DFT results

CoNiSi4 (R-3m), (11-20) surface, 5.7 Å film
functional: DFT (PBE)
γ_surf: 1.57 J m-2

ordered Cs0.5Li0.5HO (No. 6)
functional: DFT (PBEsol)
calculated energy gap: 3.01 eV

ordered AlP0.8As0.2 (No. 160)
functional: PET-OMat-S (machine-learned potential)
mean atomic volume: 21.4 Å3/atom

NbB2 (Cmmm)
functional: SevenNet-l3i5 (machine-learned potential)
mean atomic volume: 9.4 Å3/atom

Ti2VTa2C5 (No. 166), Pb at the Ta position (Pb_Ta), 16.7% Pb substitution
functional: DFT (PBE)
density of states within about 0.4 eV of the Fermi energy: 0.343 states/eV per atom

(001)-oriented silicon-III surface, slab thickness 13.3 Å, H-passivated
functional: DFT (r2SCAN)
E_vac − E_VBM: 4.38 eV

(110)-oriented zinc-blende cadmium selenide surface (No. 216), 8.8 Å slab
functional: HSE06@PBE
EA: 4.16 eV
measured: CdSe (hexagonal, P63mc): electron affinity = 4.95 eV

rhombohedral molybdenum disulphide, two-dimensional crystal, layer count 1
functional: DFT (LDA)
cleavage energy Ecl: 0.22 J m-2